{"compound": "adsorbed SiI2N(C(CH3)(NCH3))(CH3) on the Co/Si-terminated (100) surface of CoSi", "method": "r2SCAN+rVV10//rev-vdW-DF2", "remark": "the same calculation in rev-vdW-DF2 missed its lab check; the slab's lower magnetic state isn't used", "formation energy (against CH4(g), NH3(g), SiH4(g), HI(g) and H2(g)) [eV]": -0.20}